DFT results

Experimentally, unstrained YTaO4 (phase not stated) has an optical gap of 5.0 eV (luminescence excitation spectrum). We ran HSE on YTaO4 (yttrium tantalate) [I-4m2, tetragonal] (on the lattice of ScTaO4) and found that its theoretical band-gap energy is 4.2 eV.